First-principles data

## monoclinic C5Nb6 (space group C2/m)
r2SCAN meta-GGA results
formation energy: -0.6 eV per atom